[isotropic Eliashberg theory in r2SCAN] B1 ZrC: isotropic Eliashberg T_c = 0.0 K
[Eliashberg theory (on r2SCAN's linear response, with PBEsol's spin-orbit correction)] SnGa₃Sr₂ (P3m1), spin-orbit: if heavy: isotropic Eliashberg T_c = 0.0 K, anisotropic Eliashberg Tc with the r2SCAN functional (incl. SOC correction, if any) = 0.0 K, total EPC strength = 0.28, logarithmic moment ω_log of the Eliashberg spectral function at the r2SCAN level, after any spin-orbit correction = 11.6 meV, Sommerfeld constant from r2SCAN with any spin-orbit coupling correction included = 4.38 mJ/(mol K²), λ⟨ω²⟩ (r2SCAN, with any SOC correction) = 57 meV²
[isotropic Eliashberg theory in r2SCAN] Ag₃O (P-31m): isotropic Eliashberg T_c = 0.0 K
[isotropic Eliashberg theory in r2SCAN] Mg2In6Sn (P-1): isotropic Eliashberg T_c = 3.6 K